Simulation summary

Cu2HgSe2SnTe2 [C2, no. 5]; r2SCAN+rVV10; compression modulus 57 GPa
pentacopper silicide (Cu5Si) [P-62m, no. 189]; r2SCAN; compression modulus 167 GPa